Calculations on a nitrogen antisite on the boron site next to magnesium on the boron site in h-BN (at the measured lattice, charge +2, spin 1/2, about C1 symmetry, nucleus: B with 3 N at 1.43 to 1.44 Å, 1.43 Å from the atom with the most spin) with HSE06 yield a C_Q(¹¹B) of 3.74 MHz, a η of 0.21, a spin-up minus spin-down electron count in the atom's Voronoi cell of -0.002 electrons, an integrated s spin density inside the atomic PAW sphere of -0.004 electrons and a N_p↑ − N_p↓ in the atom's PAW sphere of -0.008 electrons.